| crystal | theory | remark | log10 of the forward rate constant in s⁻¹ (200 °C, per site at unit coverages) | log10 of the forward rate constant in s⁻¹ (300 °C, per site at unit coverages) | log10 of the forward rate constant in s⁻¹ (400 °C, per site at unit coverages) | log10 of the backward rate constant in s⁻¹ (300 °C, per site at unit coverages) |
|---|---|---|---|---|---|---|
| (CH3)3CN* + O* → CH3C(CH2)(CH3)N* + OH* step on the (110) surface of Mo | harmonic transition-state theory on r2SCAN+rVV10//rev-vdW-DF2 | the same calculation in rev-vdW-DF2 missed its lab check on barriers | -3.9 | -1.1 | 0.8 | 6.6 |